First-principles data

At the PET-OMat-S (machine-learned potential) level, ZrMo3N4 in Cmmm shows a lowest zone-center optical phonon frequency (negative if imaginary) of -275.4 cm^-1. At the PET-OMat-S (machine-learned potential) level, tetragonal Al₂RhIr in P4/mmm shows a lowest zone-center optical phonon frequency (negative if imaginary) of 131.8 cm^-1. According to optB86b-vdW, TiSi in Cmmm (-0.5% biaxial strain in the (010) plane) has a lowest zone-center optical phonon frequency (negative if imaginary) of 126.5 cm^-1. At the SevenNet-0 (machine-learned potential) level, rhombohedral HgCaC₂O₆ in R-3 shows a lowest zone-center optical phonon frequency (negative if imaginary) of 79.60 cm^-1. According to DFT-PBEsol, rhombohedral AgNi in R-3m has a lowest zone-center optical phonon frequency (negative if imaginary) of 113.5 cm^-1. According to PET-MAD-S 1.6 (machine-learned potential), diamond (carbon) (+1.2% biaxial strain in the (001) plane) has a lowest zone-center optical phonon frequency (negative if imaginary) of 1235 cm^-1. According to GFN1-xTB (tight binding), trigonal Ge₃Si₅ in P3m1 has a lowest zone-center optical phonon frequency (negative if imaginary) of 53.67 cm^-1. At the r2SCAN+D4 level, GaP in R-3m (+2% biaxial strain in the (11-20) plane) shows a lowest zone-center optical phonon frequency (negative if imaginary) of 79.55 cm^-1, an average electronic part of the relative permittivity of 11.19 and a directionally averaged long-wavelength refractive index of 3.345. Experiment gives unstrained GaP (F-43m) an electronic permittivity of 9.084 (single crystal) and a refractive index of 3.45 (at 560 nm). According to DFT-PBE, CuAlSiSe4 in I-4 (+1.5% biaxial strain in the (001) plane) has a lowest zone-center optical phonon frequency (negative if imaginary) of 70.60 cm^-1. At the DFT-PBE level, a sheet of SnSSe shows a lowest zone-center optical phonon frequency (negative if imaginary) of -93.96 cm^-1. According to DFT-r2SCAN, trigonal Al₂YSi₂ in P-3m1 has a lowest zone-center optical phonon frequency (negative if imaginary) of 153.8 cm^-1. At the DFT-PBEsol level, PbZr3O4F6 in Fm-3m (at 16 GPa) shows a lowest zone-center optical phonon frequency (negative if imaginary) of 74.41 cm^-1. At the DFT (LDA) level, GaAlP2 in P3m1 (+3% uniaxial strain along [0001]) shows a lowest zone-center optical phonon frequency (negative if imaginary) of 93.22 cm^-1 and an average electronic part of the relative permittivity of 9.556. At the DFT-PBE level, trigonal CuAgCl₂ in P3m1 (-2.4% biaxial strain in the (0001) plane) shows a lowest zone-center optical phonon frequency (negative if imaginary) of 21.24 cm^-1. According to MACE-MPA-0+D3(BJ) (machine-learned potential), tetragonal TaGaPb₂N₄ in P4mm has a lowest zone-center optical phonon frequency (negative if imaginary) of -151.0 cm^-1. At the DFT-PBEsol level, CuPt-ordered Ga₂PAs in R3m (on the lattice of Al2PAs) shows a lowest zone-center optical phonon frequency (negative if imaginary) of 69.65 cm^-1. At the DFT (LDA) level, CaF2-type cobalt disilicide (-0.5% uniaxial strain along [111]) shows a lowest zone-center optical phonon frequency (negative if imaginary) of 351.0 cm^-1. According to DFT-PBE, gallium nitride (+2% biaxial strain in the (0001) plane, other dimensions held) has a lowest zone-center optical phonon frequency (negative if imaginary) of 137.6 cm^-1, an average electronic part of the relative permittivity of 6.288 and a directionally averaged long-wavelength refractive index of 2.508. Measurements on unstrained GaN (P63mc) find an electronic permittivity of 5.35. Measurements on unstrained GaN (hexagonal, P63mc) find a refractive index of 2.4. At the PET-OMat-S (machine-learned potential) level, orthorhombic Ag₃Ni in Cmmm shows a lowest zone-center optical phonon frequency (negative if imaginary) of 41.36 cm^-1. According to DFT-PBE, phase III potassium nitrate (+1% uniaxial strain along [1-100]) has a lowest zone-center optical phonon frequency (negative if imaginary) of 70.45 cm^-1, an average electronic part of the relative permittivity of 2.131 and a directionally averaged long-wavelength refractive index of 1.460. As measured, unstrained KNO3 (Pnma) has a refractive index of 1.335 (at 589 nm, lower of two listed indices). At the DFT (LDA) level, trigonal AlInAsSb in P3m1 (+0.75% biaxial strain in the (10-10) plane) shows a lowest zone-center optical phonon frequency (negative if imaginary) of 44.38 cm^-1. According to PET-OMat-S (machine-learned potential), trigonal CuAuBr₂ in P3m1 has a lowest zone-center optical phonon frequency (negative if imaginary) of -34.44 cm^-1. At the DFT-PBEsol level, tetragonal In₆P₃As₂Sb in P-4m2 shows a lowest zone-center optical phonon frequency (negative if imaginary) of 34.84 cm^-1. At the DFT-PBEsol level, trigonal Cd₆S₅Te in P3m1 shows a lowest zone-center optical phonon frequency (negative if imaginary) of 22.63 cm^-1. At the EAM (force field) level, CuAu-type PtNi shows a lowest zone-center optical phonon frequency (negative if imaginary) of 166.8 cm^-1. According to DFT-r2SCAN, Ti2SiGe in C2/m (+2% biaxial strain in the (001) plane, other dimensions held) has a lowest zone-center optical phonon frequency (negative if imaginary) of -35.60 cm^-1. According to DFT-PBEsol, half-Heusler FeTaSb in F-43m has a lowest zone-center optical phonon frequency (negative if imaginary) of 184.1 cm^-1, an average electronic part of the relative permittivity of 20.99, a directionally averaged long-wavelength refractive index of 4.582 and a refractive index difference ne − no of 0.000. According to DFT-r2SCAN, cubic indium phosphide in Pa-3 (on the lattice of InAs) has a lowest zone-center optical phonon frequency (negative if imaginary) of 59.41 cm^-1. At the PET-OMat-S (machine-learned potential) level, NaTl in Fd-3m shows a lowest zone-center optical phonon frequency (negative if imaginary) of 57.56 cm^-1. At the PET-OMat-S (machine-learned potential) level, CdGeNAs in P3m1 shows a lowest zone-center optical phonon frequency (negative if imaginary) of 63.89 cm^-1. At the PET-OMAD-S (machine-learned potential) level, trigonal Y₂GaN₃ in P3m1 shows a lowest zone-center optical phonon frequency (negative if imaginary) of 54.87 cm^-1. According to DFT-PBEsol, cubic strontium hydride fluoride in F-43m (+1.5% biaxial strain in the (001) plane, other dimensions held) has a lowest zone-center optical phonon frequency (negative if imaginary) of 206.2 cm^-1 and an average electronic part of the relative permittivity of 2.805.